According to rVV10, RuN$_3$O$_3$I (space group P6$_3$mc, hexagonal) (remark: without LO-TO splitting) has a highest-frequency Γ mode without LO–TO splitting of 1780 1/cm.
At the B1WC level, MgCuInTe3 (space group Cm) shows a calculated E$_g$ (direct) of 1.375 eV.
According to LDA+U, IrSi$_4$O$_{10}$ (space group P4/ncc, tetragonal) has a harmonic mean of the directional hole effective masses of 3.294 m_0 and a largest single-site spin moment (m$_{max}$) of 1.730 Bohr magnetons.
At the PET-OMAD-S (machine-learned potential) level, NbMo5 (space group P-3m1) shows an elastic modulus C$_{44}$ of 103.6 GPa, a Poisson's ratio ν$_H$ in the Hill approximation of 0.343, a longitudinal sound velocity v$_l$ (polycrystalline) of 5.927 km/s, a transverse acoustic velocity v$_T$ in polycrystalline form of 2.900 km/s and an elastic-constant Debye temperature T$_D$ of 387.7 K.
Experimentally, unstrained HfO2 (amorphous) has a band gap of 5.7 eV (electron energy loss spectroscopy). According to HSE06, orthorhombic-I HfO2 (space group Pbca) (-1% uniaxial strain along [100]) has a calculated band gap E$_g$ of 5.97 eV.
According to LDA, MgPb3S3Se (space group R3m) (+4.5% biaxial strain in the (0001) plane, other dimensions held) has a calculated band gap E$_g$ of 0.59 eV.
According to r2SCAN, LuAgSi (space group P$\bar{6}$2m, hexagonal) has a cell volume per atom of 18.9 Å³ per atom.
According to DD-r2SCANH, C$_4$H$_{10}$Te (space group P1, triclinic) has a calculated E$_g$ (direct) of 4.908 eV.
At the r2SCAN level, Na$_3$InCl$_6$ (space group R3, rhombohedral) shows an electron effective mass of 0.72 m_0.
At the mTASK level, GaAl2BN4 (space group Imm2) shows a calculated E$_g$ (direct) of 3.896 eV.
At the SevenNet-l3i5+D3(BJ) (machine-learned potential) level, RbScGaF7 (space group Immm) shows a K$_0$ of 82 GPa.
At the PBEsol level, CdZn4Se3Te2 (space group Cm) shows a Hill-averaged shear modulus G$_H$ of 23.40 GPa, a VRH-averaged elastic modulus E of 61.52 GPa, a Poisson's ratio ν$_H$ in the Hill approximation of 0.315, a longitudinal sound velocity v$_l$ (polycrystalline) of 3.918 km/s and a transverse acoustic velocity v$_T$ in polycrystalline form of 2.037 km/s.
At the r2SCAN level, Mg2SiGeO6 (space group P1) (+0.75% uniaxial strain along [001]) shows an electron effective mass of 0.44 m_0.
At the r2SCAN level, Fe$_5$Co$_2$Pd (space group I$\bar{4}$m2, tetragonal) (+1.5% biaxial strain in the (001) plane, other dimensions held) shows an electronic density of states near the Fermi level (within about 0.2 eV) of 0.704 states/eV per atom, a spin polarization around the Fermi energy of -63.22 % and a largest single-site spin moment (m$_{max}$) of 2.963 Bohr magnetons.
At the vdW-DF3-opt1 level, Hf2Pt2GaBi (space group P-4m2) shows an elastic-constant Debye temperature T$_D$ of 245.0 K.
At the PET-OMat-S (machine-learned potential) level, YSc2In2N5 (space group I4/mmm) shows a cell volume per atom of 12.9 Å³ per atom.